Calculated properties

| Formula | Symmetry | Method | Rubidium 4p occupation number per atom | Rubidium 4p band centre (filled states only, Fermi level at zero) [eV] | Scandium 3d occupation number per atom | Scandium 3d band centre (filled states only, Fermi level at zero) [eV] | Indium 5s occupation number per atom | Indium 5s band centre (filled states only, Fermi level at zero) [eV] |
|---|---|---|---|---|---|---|---|---|
| monoclinic RbScInTe3 | No. 11 | r²SCAN+rVV10 | 6.0 | -11.53 | 1.7 | -2.02 | 1.2 | -5.07 |